reaction Cu(dmap)2* → Cu(CH3N(CH3)CH2C(CH3)O)(dmap)* + H* on Al/Cu-terminated η2-CuAl(001) (axes b < c < a), dmap: 1-dimethylamino-2-propoxide | RPBE//rev-vdW-DF2 (remark: this method puts whole depositions too far uphill) | ΔEr (each adsorbed species calculated separately): 0.85 eV